Simulation summary

HfB2 in P6/mmm, H trapped at a vacancy of Hf, H next to 1 B
functional: PBEsol on rescaled r2SCAN geometries
remark: not checked against measurements
binding energy of interstitial H to the vacancy (positive if they attract, without zero-point energy): 1.28 eV
binding energy of interstitial H to the vacancy (positive if they attract, with zero-point energy from r2SCAN): 1.31 eV